compound & space group & functional & bulk elastic modulus [GPa] \\
\hline
C2MgSi2 & #166 & r2SCAN meta-GGA & 168 \\
Ge2Li2O5 & #37 & r2SCAN+rVV10 & 72 \\
kagome FeSn & P6/mmm & r2SCAN meta-GGA & 95 \\
Ag7Te4 & #1 & r2SCAN+rVV10 & 64 \\
CaHf2N5Ti2 & #12 & r2SCAN meta-GGA & 230 \\
VNiB3 & Pmma & r2SCAN meta-GGA & 287 \\
Hg2N2Sc3 & #166 & r2SCAN+rVV10 & 123 \\
Mn3Sc4Cr2O12 & I41/amd & r2SCAN meta-GGA & 166 \\